triclinic SrAs$_2$Se$_3$S [P1], P1-ordered, unlike-pair fraction 59% by MN15 (remark: doubtful: it includes the strain energy of another functional's geometry) → energy relative to the P1 ordering with 54% unlike pairs 33.71 meV atom⁻¹
CsWSO6 [P312] by DFT (PBEsol) → DOS within ~0.2 eV of E$_F$ 0.217 states/eV per atom